DFT results

According to r2SCAN+U, a (1 1 1)-oriented MgMo2O4 surface (space group Fd-3m) has an adsorption energy of CO on a metal or metalloid ion of -1.36 eV. At the r2SCAN+U level, a (11-20)-oriented Mg3MoO6 surface (space group R3) shows an adsorption energy of CO on a metal or metalloid ion of -0.38 eV. At the r2SCAN+U level, a (3 1 0)-oriented TiV2O4 surface (space group Fd-3m) shows an adsorption energy of CO on a metal or metalloid ion of -1.94 eV. According to r²SCAN, the (001) surface of tetragonal SrSnO3 (space group I4/mcm) has an adsorption energy of CO on a metal or metalloid ion of -0.31 eV. According to r²SCAN, a (11-20)-oriented Zn2In2O5 surface (space group R3m) has an adsorption energy of CO on a metal or metalloid ion of -0.36 eV. According to r2SCAN+U, a (0 1 0)-oriented ScV2O6 surface (space group Cm) has an adsorption energy of CO on a metal or metalloid ion of -0.45 eV. According to r²SCAN, the (010) surface of SrCaLaBiO6 (space group Pc) has an adsorption energy of CO on a metal or metalloid ion of -0.35 eV. According to r²SCAN, the (131) surface of Li3Al2VO6 (space group C2/m) has an adsorption energy of CO on a metal or metalloid ion of -0.94 eV.